First-principles data

MgBiSbF8 (Cm); rVV10 (remark: doubtful: the cell and its end members may not have kept one structure); energy relative to the composition-weighted average of MgSb$_{2}$F$_{8}$ and MgBi$_{2}$F$_{8}$ in their C2/m forms: 4.428 meV per atom